Ru in P6_3/mmc, Ni randomly substituted for Ru, defect-to-lattice-site ratio 12.0:100
functional: DFT-PBEsol
typical d_NN(Ni–Ni): 2.63 Å
typical distance d(Ni–Ru) to the closest Ru atom: 2.58 Å
typical d_NN(Ru–Ru): 2.60 Å

reaction [WO2(OH)2(H2O)2] + C7H6O3 ⇌ [WO(C7H4O3)(OH)2(H2O)] + 2 H2O in aqueous solution, ligand, in any protonation state: salicylate
functional: r2SCAN-D4/SMD//B3LYP-D4 with no outer waters
remark: not checked against measurements, and ωB97M-V/SMD's mean absolute error on binding constants is 9.3 log units
log K at 25 °C: 0.9

hydroxylated α-Al2O3(0001), with 15.3 bridging OH per nm², C atom (in C13H17HfO; bonded to H, 2 C and Hf; C-C 1.45 to 1.46 Å, C-Hf 2.49 Å) of the adsorbed product of the step O-H* + Hf(MeCp)2Me(OMe) → O-Hf(MeCp)2(OMe)* + CH4, coverage 0.73 per nm²
functional: r2SCAN ΔSCF on r2SCAN+rVV10 geometries
remark: not checked against measurements; the product may have lower forms
core-level C 1s binding-energy shift (relative to C bonded to H, 2 C and Hf in gaseous Hf(MeCp)2Me(OMe), a mean over 4 such atoms): -2.81 eV
initial-state part of the C 1s shift (relative to C bonded to H, 2 C and Hf in gaseous Hf(MeCp)2Me(OMe), a mean over 4 such atoms): -1.97 eV
final-state (screening) part of the C 1s shift (relative to C bonded to H, 2 C and Hf in gaseous Hf(MeCp)2Me(OMe), a mean over 4 such atoms): -0.84 eV

gas-phase ligand exchange AlHF2 + AlH3 → AlH2F + AlH2F
functional: ωB97X-D3(BJ)
change in entropy from reactants to products at 298 K and 1 bar: 10.1 J/(mol K)
zero-point energy difference (products minus reactants): 1.2 kJ/mol

freestanding Hf0.5Zr0.5O2 membrane with (110) faces and 2 cation layers, derived from the tetragonal P42/nmc polymorph, indexed on a 3.6 × 3.6 × 5.2 Å cell, Hf and Zr in alternate planes, in-plane lattice relaxed, with areas as cut, bare
functional: PBEsol on r2SCAN+rVV10 geometries
remark: not checked against measurements
relative energy of the parent bulk polymorph, referenced to bulk monoclinic P21/c: 106.6 meV per cation

InAlP2 in P-4m2, Nb_Al center
functional: DFT-HSE06
r_min(Nb–P), charge state q = -1: 2.49 Å
Δr(Nb) from the lattice site, q = -1: 0.12 Å

NH2-terminated α-cristobalite SiO2(101) at 4.9 NH2 nm⁻², etch step (*O)3SiF + HF(g) + HF(g) → (*O)2SiF2 + *OH + HF(g) (HF breaking the Si-O back bond, with a second HF as the proton's relay), supercell cross-section 1.63 nm²
functional: HSE06-D3(BJ)//r2SCAN+rVV10 with a CCSD(T) cluster correction
remark: r2SCAN+rVV10 missed its lab check on barriers; a better way to the gas may need less; the surface is metastable, as it has a lower form
effective barrier (largest energy rise from an earlier to a later state along the pathway, including desorption): 1.49 eV

regular near-interface Si–Si bond in SiO2/Si(001) model 2, 1.9 Å into the Si from interface 1, total charge 0, reaction: Si-Si + HF → Si-F + H-Si
functional: RPBE + transition-state theory with a kT/h prefactor
remark: one path at one site in one model; an end point may not be fully relaxed; not checked against measurements
log10 k_r (s⁻¹, ZPE-corrected, T = 125 °C): -11.6
log10 k_r (s⁻¹, ZPE-corrected, T = 400 °C): -1.3